First-principles data

BeCu₅Ni₂ (space group P4/mmm)
functional: r²SCAN
net magnetic moment μ: 0.00 μB/atom

CuLi₂ (space group Fmmm)
functional: r²SCAN
net magnetic moment μ: 0.00 μB/atom

Hf7Ge2N10 (space group P-3m1)
functional: r²SCAN
net magnetic moment μ: 0.00 μB/atom

CsHTe (space group P4/nmm)
functional: HSE
net magnetic moment μ: 0.00 μB/atom

hexagonal perovskite Nb₄Ba₅O₁₅
functional: r²SCAN
net magnetic moment μ: 0.00 μB/atom

Cd₂TeS (space group P4̄m2)
functional: r²SCAN
net magnetic moment μ: 0.00 μB/atom

Pt₆Ca₂B (space group Fm3̄m)
functional: r²SCAN
net magnetic moment μ: 0.00 μB/atom

WTa₄Si₃ (space group I4/mcm)
functional: r²SCAN
net magnetic moment μ: 0.00 μB/atom